Calculated properties

crystal; space group; system; functional; remark; formation energy [eV]
Nb2Ru3Al; P4/mmm; neutral Ru vacancy (8-fold site), 24-atom cell, from the pure elements; rVV10; -; 1.37
La2Pd4InAl3; No. 21; neutral antisite In on the La sublattice, 30-atom simulation cell, with respect to the elemental phases; HSE; doubtful: it includes the strain energy of another functional's geometry; 2.29
ordered InP0.75As0.25; No. 156; neutral antisite P on the As sublattice, 32-atom simulation cell, with respect to the elemental phases; AM05; doubtful: it includes the strain energy of another functional's geometry; -0.03
LiB6C; Amm2; neutral B vacancy (site 3 of 5), 64-atom cell, from the pure elements; MS-B86bl; doubtful: it includes the strain energy of another functional's geometry; 5.17
Ra2PdO3; No. 71; neutral O monovacancy (next to 1 Pd), 30-atom simulation cell, with respect to the elemental phases; GGA-PBEsol; -; 3.40
ScNi4Cu; F-43m; neutral Sc-on-Cu antisite, 24-atom cell, from the pure elements; DFT-LDA; doubtful: it includes the strain energy of another functional's geometry; -2.01
K2PtCl6-type Rb2ZrCl6; -; neutral Rb monovacancy, 36-atom simulation cell, with respect to the elemental phases; GGA-PBEsol; -; 5.33
MgCd2Zn5O8; Pm; neutral Cd-on-Zn antisite (site 5 of 5), 32-atom cell, from the pure elements; r²SCAN; -; 1.01
Pd2Te3; No. 164; neutral Te self-interstitial, supercell of 30 atoms, under tellurium-rich conditions; PET-OMAD-S (machine-learned potential); -; 1.48
YZn6Ga2; P4/mmm; neutral Ga-on-Y antisite, 36-atom cell, from the pure elements; DFT-LDA; doubtful: it includes the strain energy of another functional's geometry; 3.30
Ag3CuI4; No. 121; neutral Ag monovacancy (site 2 of 2), 32-atom simulation cell, with respect to the elemental phases; DFT-LDA; -; -0.25
RuTlTeO6; No. 149; neutral Cu interstitial defect, 27-atom simulation cell, with respect to the elemental phases; GGA-PBEsol; -; 0.70